DFT results

According to r2SCAN+D3(BJ), ZnO (space group F-43m) has a computed Eg (direct) of 1.152 eV. In experiments on it, the band gap is 3.27 eV (zinc blende).

According to PBEsol+D3(BJ), ordered Ge0.5Si0.5O2 (space group C2, monoclinic) (+4.5% biaxial strain parallel to (001)) has a computed Eg (direct) of 4.253 eV.